r²SCAN predicts that monoclinic CdGePSb in Cc (67% unlike-species pairs, P1 ordering) has a total-energy difference E − E(ordered I212121) of -28.24 meV per atom.